DFT results

When V₂AuCu [#99] is calculated with r²SCAN, the in-plane ρλ product is 7.063 10⁻¹⁶ Ω m² and the ρλ along the c-axis is 12.30 10⁻¹⁶ Ω m².

We ran r²SCAN on Ti2AlC [R-3m] and found that its in-plane ρλ product is 13.07 10⁻¹⁶ Ω m², its ρλ along the c-axis is 70.39 10⁻¹⁶ Ω m² and its energy difference ΔE with respect to the P63/mmc phase is 45.42 meV/atom.

We ran PBEsol on HfRuN [#129] and found that its in-plane ρλ product is 7.531 10⁻¹⁶ Ω m², its ρλ along the c-axis is 49.50 10⁻¹⁶ Ω m², its ν_VRH is 0.266, its longitudinal wave velocity of the polycrystalline aggregate is 6.089 km/s, its isotropic aggregate VS is 3.440 km/s and its Debye temperature (elastic) is 493.0 K.

We ran PBEsol on SrAu2Al [R-3m] and found that its in-plane ρλ product is 9.348 10⁻¹⁶ Ω m², its ν_VRH is 0.318, its longitudinal wave velocity of the polycrystalline aggregate is 3.301 km/s, its isotropic aggregate VS is 1.707 km/s and its Debye temperature (elastic) is 199.4 K.

When TaAu₃ [#123] is calculated with PBEsol, the in-plane ρλ product is 7.309 10⁻¹⁶ Ω m² and the ρλ along the c-axis is 13.41 10⁻¹⁶ Ω m².

When InGaTe₂ [#123] is calculated with r²SCAN, the in-plane ρλ product is 12.14 10⁻¹⁶ Ω m² and the ρλ along the c-axis is 20.02 10⁻¹⁶ Ω m².

When MgTi₂Sn [#123] is calculated with r²SCAN, the in-plane ρλ product is 10.04 10⁻¹⁶ Ω m² and the ρλ along the c-axis is 13.39 10⁻¹⁶ Ω m².

We ran PBEsol on Sc2ZrZn3 [P4/mmm] and found that its in-plane ρλ product is 14.77 10⁻¹⁶ Ω m², its ρλ along the c-axis is 18.12 10⁻¹⁶ Ω m², its ν_VRH is 0.287, its longitudinal wave velocity of the polycrystalline aggregate is 5.154 km/s, its isotropic aggregate VS is 2.814 km/s and its Debye temperature (elastic) is 357.2 K.